Simulation summary

crystal & symmetry & case & theory & remark & result \\
\hline
monoclinic Co₂Hf₃Si₄ & No. 12 & - & PET-OMat-S (machine-learned potential) & - & Hill-averaged shear modulus G_H 76.86 GPa; VRH Young's modulus 199.3 GPa; ν_VRH 0.296; v_L (polycrystal) 5.318 km s⁻¹; speed of sound (shear waves, polycrystal) 2.862 km s⁻¹; Debye temperature derived from elastic moduli 385.3 K \\
tetragonal Hf₂PdCu₂ & No. 127 & Ag_{Pd}, 1/6 substitution & PET-OMat-S (machine-learned potential) & - & substitution energy E_sub 1.09 eV \\
monoclinic Hf₃WPd₄Si₄ & No. 6 & - & HSE & - & calculated VBM–CBM gap 0.00 eV \\
tetragonal RhAg₂Zn₅(1 0 0) slab & No. 139 & d_slab = 5.9 Å & LDA & - & E_vac − E_F 4.31 eV \\
HgP2 & P63/mmc & (11-20) surface, 9.9 Å film & r²SCAN & - & E_vac − E_F 5.07 eV \\
tetragonal Ru₄PdSi₅(1 1 0) slab & No. 123 & d_slab = 8.3 Å & PET-OMat-S (machine-learned potential) & - & surface energy per unit area 1.16 J/m2 \\
tetragonal Zr₂Ti₂GeSi & No. 99 & In_{Si}, 1/4 substitution & LDA & doubtful: it includes the strain energy of another functional's geometry & substitution energy E_sub 2.13 eV \\
monoclinic Sn₂Ge₅Se₂Te₅ & No. 8 & neutral V_{Ge} (site 1 of 5), supercell size: 42 atoms & HSE & - & calculated largest energy gap near the Fermi level 0.769 eV; calculated HOMO-LUMO energy gap ΔE_HL 0.000 eV \\
trigonal WMoCu₂Al₈ & No. 149 & Ga_{Al} (next to 6 Al, 3 Cu and 3 W), 1/24 substitution & r2SCAN+SOC & - & near-Fermi-level density of states (DOS, window half-width ≈ 0.4 eV) 0.534 states/eV per atom \\
orthorhombic Ru₅Pt₂(0 1 0) slab & No. 71 & d_slab = 7.6 Å & r²SCAN & - & calculated VBM–CBM gap 0.00 eV \\
rhombohedral Co₄PtNi₂ & No. 160 & - & LDA & - & near-Fermi-level density of states (DOS, window half-width ≈ 0.2 eV) 1.230 states/eV per atom; spin polarisation in the vicinity of the Fermi level -72.24 %; largest local magnetic moment (spin contribution) 1.707 μB \\
orthorhombic Hf₄Ni₄BiSb₃ & No. 42 & - & rVV10 & - & enthalpy of formation -0.38 eV per atom \\